Computed values

I<sub>6</sub>RbTa in R-3m by DFT (r2SCAN) (remark: doubtful: it relaxed to a cell whose proportions differ from the given one's by over 8%) -> mean atomic volume 44.8 Å³ per atom
InRu<sub>4</sub>Ti in F-43m by DFT (r2SCAN) -> compression modulus 226 GPa
Co<sub>5</sub>Ni<sub>3</sub> in Cmmm by DFT (LDA) (remark: doubtful: it includes the strain energy of another functional's geometry) -> formation energy per atom 0.03 eV per atom
PtSe<sub>6</sub>SnZr in P3m1, +3% (0001) biaxial strain by DFT (LDA) -> electronic density of states near the Fermi level (within about 0.2 eV) 0.197 states/eV per atom, energy difference ΔE with respect to the unstrained lattice 17.38 meV/atom, half-trace of the in-plane stress tensor (compression negative) 4.025 GPa
CdPt<sub>6</sub>Ti in P4/mmm by PET-OMat-S (machine-learned potential) (remark: without LO-TO splitting) -> highest phonon wavenumber at q = 0 (without LO–TO splitting) 224 cm^-1
ordered SnZnSe<sub>0.5</sub>Te<sub>1.5</sub> in R-3m by DFT (r2SCAN) -> electronic density of states near the Fermi level (within about 0.2 eV) 0.185 states/eV per atom
FO<sub>2</sub>RbSe in P2<sub>1</sub>/m by hybrid DFT (HSE06) -> calculated direct gap E<sub>g</sub>,dir 5.219 eV, hole eff. mass (directional harmonic avg.) 3.656 mₑ
HKP in P1, -1.5% strain applied along the [100] axis by hybrid DFT (HSE06) -> electron band mass 0.49 mₑ